Simulation summary

When C34H16 [P21/c, No. 14] (under biaxial strain of -1.5% in the (001) plane) is calculated with rVV10, the direction-averaged hole mass mh (harmonic mean) is 2.391 m_0, the strain energy Es is 0.243 meV atom⁻¹ and the average in-plane stress (σxx + σyy)/2 (tensile > 0) is -0.301 GPa.
We ran optB88-vdW on Mg4Pd3Au [R-3m] and found that its ΔEf is -0.76 eV per atom.
We ran DFT-PBEsol on potassium silver oxide (KAgO2) [C2/m, No. 12] and found that its ΔEf is -0.72 eV per atom.
When the Co-Cu-In compound Co2CuIn2 [I4/mmm, No. 139] is calculated with PBEsol+SOC, the total magnetic moment per atom is 0.60 μB per atom.
We ran SevenNet-l3i5 (machine-learned potential) on ZrMn2P2 [I4/mmm] (remark: doubtful: it relaxed to a cell whose proportions differ from the given one's by over 8%) and found that its lowest optical phonon frequency at Γ (imaginary shown as negative) is 94.15 cm-1.
When manganese carbodiimide [P63/mmc, No. 194] is calculated with DFT-r2SCAN (remark: not the ground state), the total magnetic moment per atom is 1.25 μB per atom.
We ran r2SCAN+D3(BJ)-ATM+SOC on krypton [Fm-3m, No. 225] and found that its V/N is 46.6 Å³ per atom.
When the Nb-Co-Ir compound Nb2Co3Ir [R-3m, No. 166] is calculated with PET-OMat-S (machine-learned potential) (remark: without LO-TO splitting), the ω_max(Γ) is 340 cm-1.
When tantalum vanadium silicide (Ta5VSi4) [P4/m, No. 83] is calculated with PET-OMat-S (machine-learned potential), the lowest optical phonon frequency at Γ (imaginary shown as negative) is 84.77 cm-1.
When barium calcium tin oxide (Ba3CaSn2O9) [P-3m1, No. 164] (under biaxial strain of -3% in the (10-10) plane) is calculated with DFT-r2SCAN, the unit-cell parameter c is 7.199 Å, the density is 6.226 g/cm³, the average nearest-neighbour interatomic distance is 2.215 Å, the minimum first-shell distance around Ba is 2.890 Å, the d_max from Ba to its first coordination shell is 3.078 Å and the perpendicular strain ε⊥ along the (10-10) normal is 3.135 %.
When cesium sodium scandium chloride double perovskite (under biaxial strain of -2% in the (001) plane) is calculated with DFT-HSE06, the calculated minimum vertical band gap is 5.532 eV, the strain energy Es is 3.333 meV atom⁻¹ and the average in-plane stress (σxx + σyy)/2 (tensile > 0) is -0.953 GPa.
We ran GAM on sodium titanium nitride (Na2TiN2) [P-3m1, No. 164] and found that its electronic density of states near the Fermi level (within about 0.2 eV) is 0.294 states/eV per atom, its elastic constant C11 is 169.1 GPa, its elastic constant C12 is 47.31 GPa, its elastic constant C13 is 9.90 GPa, its elastic constant C33 is 55.45 GPa and its elastic constant C44 is -0.02 GPa.
We ran PBE0@PBE on CuAu-ordered In0.5Ga0.5P (under biaxial strain of -1.2% in the (001) plane) and found that its calculated Eg is 2.49 eV. Experimentally, In0.5Ga0.5P (phase not stated) has a band gap of 1.83 eV (p-type).
When Cd8S3Se4Te [P4/mmm] is calculated with DFT-PBEsol, the V/N is 22.1 Å³ per atom.
We ran HSE06+D3(BJ) on TlBiS [C2/m] and found that its calculated Eg is 0.00 eV.
When osmium oxide (Os4O5) [Cmcm, No. 63] is calculated with r2SCAN+rVV10, the electronic density of states near the Fermi level (within about 0.4 eV) is 0.542 states/eV per atom.